DFT results

At the optB88-vdW//r2SCAN+rVV10 level, the reaction O-H* + SiH3Me → O-SiH2Me* + H2 (SiH3Me = methylsilane) on amorphous SiO2 with 4.1×10¹⁴ OH/cm² (1.45 nm² cell) (remark: not checked against measurements; one patch of a glass that a learned potential made; the slab has a lower form) shows a ΔEr for forming the adsorbed products from the non-interacting reactants of -1.34 eV, a ΔEr for non-interacting reactants going to non-interacting products of -1.28 eV and a by-product desorption energy of 0.07 eV. At the r2SCAN+rVV10 level, the reaction Ru(dmbd)(CO)2* + H2 → RuH(CO)2(dmbd·H)* (and then RuC8H12O2 leaves to the gas) on amorphous HfO2 (6.7 OH/nm²) after the reaction Ru(dmbd)(CO)3 → Ru(dmbd)(CO)2* + CO (1.19 nm² cell) (remark: not checked against measurements; one patch of a glass that a learned potential made; the precursor's own reaction is doubtful) shows a reaction energy with the products still adsorbed and the surface annealed, referenced to the separated reactants of -0.49 eV, a reaction energy between isolated reactants and isolated products, surface annealed of 0.46 eV and a by-product desorption energy of 0.95 eV. According to ωB97M-V//r2SCAN+rVV10, the reaction OH* + CF3COOH → O2CCF3* + H2O (surface group's replacement) on hydroxylated bixbyite In2O3(111), OH_br density = 3.4 nm⁻² (br = bridging) (1.78 nm² cell) (remark: not checked against measurements; the product isn't quite the equation's) has an energy change on going from the separated reactants to the separated products of -1.06 eV, a reaction energy excluding product desorption (separated reactants to adsorbed products) of -2.00 eV and a product desorption energy of 0.94 eV. At the r2SCAN+rVV10//rev-vdW-DF2 level, dissociation of adsorbed CH3CHCHC into CH2CHCHC* and H* on Si-terminated CoSi2(111) (remark: not checked against measurements) shows an energy change of the surface reaction, each species adsorbed on its own of 0.19 eV.